Simulation summary

With r2SCAN, we obtain for Sc8Te (I4/mmm) a shear modulus of 24 GPa and a Young's modulus of 63 GPa.
Calculations on RbScSnO4 (Pm) with r2SCAN yield a shear modulus of 35 GPa and a Young's modulus of 90 GPa.
Calculations on NaCrW2O8 (P2/c) with r2SCAN+U yield a shear modulus of 54 GPa and a Young's modulus of 138 GPa.
With r2SCAN, we obtain for quadruple perovskite CaPd3V4O12 a shear modulus of 104 GPa and a Young's modulus of 271 GPa.